DFT results

Q: What does r2SCAN meta-GGA give for NbRh3 on ZnS(110)?
A: The interface energy is 1.17 J/m².

Task: estimate the r2SCAN+rVV10 result for I4/mcm Ta2B(211) on P3221 SiO2(01-11).
Answer: shortest distance across 1.97 Å